Calculations on AuAsTe in Pca2$_{1}$, orthorhombic with r2SCAN with spin–orbit coupling (remark: The undoped crystal's own electrons and holes change the coefficient by 10 μV/K or more up to 10¹⁸ per cm³ at 600 K and up to 10¹⁹ at 900 K, and the second set's often at heavier doping and lower temperature too. Those values, of which some even have their sign reversed, hang on the gap, and on giving electrons and holes the same relaxation time. r2SCAN usually makes a gap too narrow. HSE06 gives these bands a gap of 0.72 eV) yield an intrinsic c-axis conductivity normalised by the relaxation time τ at 300 K of 0.00018 ×10¹⁸ per Ω m s, an intrinsic c-axis conductivity normalised by the relaxation time τ at 600 K of 0.076 ×10¹⁸ per Ω m s and an intrinsic c-axis conductivity normalised by the relaxation time τ at 900 K of 0.72 ×10¹⁸ per Ω m s. Calculations on ZnGa$_{4}$As$_{4}$S in R3m, rhombohedral with r2SCAN with spin–orbit coupling (remark: The undoped crystal's own electrons and holes change the coefficient by 10 μV/K or more up to 10¹⁸ per cm³ at 900 K, and the second set's often at heavier doping and lower temperature too. Those values hang on the gap, and on giving electrons and holes the same relaxation time. r2SCAN usually makes a gap too narrow. HSE06 gives these bands a gap of 1.32 eV) yield an intrinsic a-axis conductivity per unit relaxation time (σ$_{a}$/τ) at T = 600 K of 0.00031 ×10¹⁸ per Ω m s, an intrinsic a-axis conductivity per unit relaxation time (σ$_{a}$/τ) at T = 900 K of 0.012 ×10¹⁸ per Ω m s, an intrinsic c-axis conductivity normalised by the relaxation time τ at 600 K of 0.00021 ×10¹⁸ per Ω m s and an intrinsic c-axis conductivity normalised by the relaxation time τ at 900 K of 0.0069 ×10¹⁸ per Ω m s. Calculations on Ta$_{2}$NiRuSn$_{2}$ in I$\bar{4}$2d, tetragonal with r2SCAN with spin–orbit coupling (remark: The undoped crystal's own electrons and holes change the coefficient by 10 μV/K or more up to 10¹⁹ per cm³ at 600 K and up to 10²⁰ at 900 K, and the second set's often at heavier doping and lower temperature too. Those values, of which some even have their sign reversed, hang on the gap, and on giving electrons and holes the same relaxation time. HSE06 gives these bands a gap of 0.64 eV) yield an undoped electrical conductivity over relaxation time at 300 K of 0.00046 ×10¹⁸ per Ω m s, an undoped electrical conductivity over relaxation time at 600 K of 0.074 ×10¹⁸ per Ω m s and an undoped electrical conductivity over relaxation time at 900 K of 0.57 ×10¹⁸ per Ω m s. Calculations on BaAg$_{2}$SiSe$_{4}$ in I$\bar{4}$2m, tetragonal with HSE06 with spin–orbit coupling yield an intrinsic a-axis conductivity per unit relaxation time (σ$_{a}$/τ) at T = 600 K of 2.2e-05 ×10¹⁸ per Ω m s, an intrinsic a-axis conductivity per unit relaxation time (σ$_{a}$/τ) at T = 900 K of 0.0020 ×10¹⁸ per Ω m s, an intrinsic c-axis conductivity normalised by the relaxation time τ at 600 K of 1.2e-05 ×10¹⁸ per Ω m s and an intrinsic c-axis conductivity normalised by the relaxation time τ at 900 K of 0.0011 ×10¹⁸ per Ω m s. Calculations on YCuO3 in Pbcm with r2SCAN with spin–orbit coupling (remark: The undoped crystal's own electrons and holes change the coefficient by 10 μV/K or more up to 10¹⁸ per cm³ at 900 K, and the second set's often at heavier doping and lower temperature too. Those values hang on the gap, and on giving electrons and holes the same relaxation time. r2SCAN usually makes a gap too narrow. HSE06 gives these bands a gap of 2.53 eV) yield an intrinsic a-axis conductivity per unit relaxation time (σ$_{a}$/τ) at T = 900 K of 0.0020 ×10¹⁸ per Ω m s, an undoped electrical conductivity over relaxation time along the b axis at 900 K of 0.0024 ×10¹⁸ per Ω m s and an intrinsic c-axis conductivity normalised by the relaxation time τ at 900 K of 0.011 ×10¹⁸ per Ω m s. Calculations on Ag$_{2}$In$_{2}$Se$_{3}$S in C2, monoclinic with HSE06 with spin–orbit coupling yield an undoped electrical conductivity over relaxation time at 600 K of 4.4e-05 ×10¹⁸ per Ω m s and an undoped electrical conductivity over relaxation time at 900 K of 0.0038 ×10¹⁸ per Ω m s. With HSE06, we obtain for PbFCl-type NdSeF an intrinsic a-axis conductivity per unit relaxation time (σ$_{a}$/τ) at T = 900 K of 0.00021 ×10¹⁸ per Ω m s and an intrinsic c-axis conductivity normalised by the relaxation time τ at 900 K of 4.1e-05 ×10¹⁸ per Ω m s. Calculations on Sr2MgSb2 in Cmc21 with HSE06 with spin–orbit coupling yield an undoped electrical conductivity over relaxation time at 600 K of 4.7e-05 ×10¹⁸ per Ω m s and an undoped electrical conductivity over relaxation time at 900 K of 0.0039 ×10¹⁸ per Ω m s. Calculations on Mg$_{3}$Zr$_{2}$TiN$_{6}$ in C2/m, monoclinic with HSE06 with spin–orbit coupling yield an undoped electrical conductivity over relaxation time along the best-conducting direction at 900 K of 0.00027 ×10¹⁸ per Ω m s, an undoped conductivity-to-relaxation-time ratio in the second most conductive principal direction at 900 K of 0.00026 ×10¹⁸ per Ω m s and a lowest principal conductivity over scattering time at 900 K without doping of 0.00022 ×10¹⁸ per Ω m s. Calculations on silver tetrachloropalladate(II) (Ag$_{2}$PdCl$_{4}$) in Cmce, orthorhombic with r2SCAN with spin–orbit coupling (remark: The undoped crystal's own electrons and holes change the coefficient by 10 μV/K or more up to 10¹⁸ per cm³ at 900 K, and the second set's often at heavier doping and lower temperature too. Those values hang on the gap, and on giving electrons and holes the same relaxation time. r2SCAN usually makes a gap too narrow. HSE06 gives these bands a gap of 2.32 eV) yield an intrinsic a-axis conductivity per unit relaxation time (σ$_{a}$/τ) at T = 600 K of 0.00027 ×10¹⁸ per Ω m s, an intrinsic a-axis conductivity per unit relaxation time (σ$_{a}$/τ) at T = 900 K of 0.017 ×10¹⁸ per Ω m s, an undoped electrical conductivity over relaxation time along the b axis at 600 K of 0.00018 ×10¹⁸ per Ω m s, an undoped electrical conductivity over relaxation time along the b axis at 900 K of 0.012 ×10¹⁸ per Ω m s, an intrinsic c-axis conductivity normalised by the relaxation time τ at 600 K of 0.00021 ×10¹⁸ per Ω m s and an intrinsic c-axis conductivity normalised by the relaxation time τ at 900 K of 0.015 ×10¹⁸ per Ω m s. With r2SCAN with spin–orbit coupling, we obtain for Ca$_{2}$RhTaO$_{6}$ in P2$_{1}$/c, monoclinic (remark: The undoped crystal's own electrons and holes change the coefficient by 10 μV/K or more up to 10¹⁸ per cm³ at 900 K, and the second set's often at heavier doping and lower temperature too. Those values hang on the gap, and on giving electrons and holes the same relaxation time. r2SCAN usually makes a gap too narrow. HSE06 gives these bands a gap of 2.93 eV; The holes are so heavy that they may hop rather than move in bands, which the calculation assumes) an undoped electrical conductivity over relaxation time along the best-conducting direction at 900 K of 0.0024 ×10¹⁸ per Ω m s, an undoped conductivity-to-relaxation-time ratio in the second most conductive principal direction at 900 K of 0.0022 ×10¹⁸ per Ω m s and a lowest principal conductivity over scattering time at 900 K without doping of 0.0021 ×10¹⁸ per Ω m s. Calculations on BeGeSb$_{2}$ in I$\bar{4}$2d, tetragonal with r2SCAN with spin–orbit coupling (remark: The undoped crystal's own electrons and holes change the coefficient by 10 μV/K or more up to 10¹⁹ per cm³ at 300 K, up to 10¹⁹ at 600 K and up to 10²⁰ at 900 K, and the second set's often at heavier doping and lower temperature too. Those values hang on the gap, and on giving electrons and holes the same relaxation time. r2SCAN usually makes a gap too narrow. HSE06 gives these bands a gap of 0.36 eV) yield an intrinsic a-axis conductivity per unit relaxation time (σ$_{a}$/τ) at T = 300 K of 0.75 ×10¹⁸ per Ω m s, an intrinsic a-axis conductivity per unit relaxation time (σ$_{a}$/τ) at T = 600 K of 2.7 ×10¹⁸ per Ω m s, an intrinsic a-axis conductivity per unit relaxation time (σ$_{a}$/τ) at T = 900 K of 5.6 ×10¹⁸ per Ω m s, an intrinsic c-axis conductivity normalised by the relaxation time τ at 300 K of 0.53 ×10¹⁸ per Ω m s, an intrinsic c-axis conductivity normalised by the relaxation time τ at 600 K of 1.9 ×10¹⁸ per Ω m s and an intrinsic c-axis conductivity normalised by the relaxation time τ at 900 K of 4.1 ×10¹⁸ per Ω m s. Calculations on Hg$_{3}$BeSe$_{4}$ in I$\bar{4}$2m, tetragonal with HSE06 with spin–orbit coupling yield an undoped electrical conductivity over relaxation time at 600 K of 0.0030 ×10¹⁸ per Ω m s and an undoped electrical conductivity over relaxation time at 900 K of 0.059 ×10¹⁸ per Ω m s. With r2SCAN with spin–orbit coupling, we obtain for Na$_{2}$AuAs in Cmcm, orthorhombic (remark: The undoped crystal's own electrons and holes change the coefficient by 10 μV/K or more up to 10¹⁹ per cm³ at 600 K and up to 10¹⁹ at 900 K, and the second set's often at heavier doping and lower temperature too. Those values, of which some even have their sign reversed, hang on the gap, and on giving electrons and holes the same relaxation time. r2SCAN usually makes a gap too narrow. HSE06 gives these bands a gap of 0.69 eV) an intrinsic c-axis conductivity normalised by the relaxation time τ at 300 K of 0.0018 ×10¹⁸ per Ω m s, an intrinsic c-axis conductivity normalised by the relaxation time τ at 600 K of 0.39 ×10¹⁸ per Ω m s and an intrinsic c-axis conductivity normalised by the relaxation time τ at 900 K of 2.8 ×10¹⁸ per Ω m s. Calculations on LaInTe2 in Amm2 with HSE06 with spin–orbit coupling yield an intrinsic c-axis conductivity normalised by the relaxation time τ at 300 K of 0.00011 ×10¹⁸ per Ω m s, an intrinsic c-axis conductivity normalised by the relaxation time τ at 600 K of 0.016 ×10¹⁸ per Ω m s and an intrinsic c-axis conductivity normalised by the relaxation time τ at 900 K of 0.12 ×10¹⁸ per Ω m s. Calculations on Si$_{2}$Se in Cmcm, orthorhombic with HSE06 with spin–orbit coupling yield an intrinsic a-axis conductivity per unit relaxation time (σ$_{a}$/τ) at T = 300 K of 0.00037 ×10¹⁸ per Ω m s, an intrinsic a-axis conductivity per unit relaxation time (σ$_{a}$/τ) at T = 600 K of 0.11 ×10¹⁸ per Ω m s, an intrinsic a-axis conductivity per unit relaxation time (σ$_{a}$/τ) at T = 900 K of 0.95 ×10¹⁸ per Ω m s, an undoped electrical conductivity over relaxation time along the b axis at 300 K of 5.4e-05 ×10¹⁸ per Ω m s, an undoped electrical conductivity over relaxation time along the b axis at 600 K of 0.016 ×10¹⁸ per Ω m s and an undoped electrical conductivity over relaxation time along the b axis at 900 K of 0.12 ×10¹⁸ per Ω m s.